With r²SCAN+rVV10, we obtain for Cr2RhAu5 (No. 139) a net spin moment of 1.04 Bohr magnetons per atom.

Calculations on SrCdOSe (No. 186) (on the lattice of BaCdOSe) with DD-RSH-CAM yield a calculated minimum direct band gap of 2.981 eV.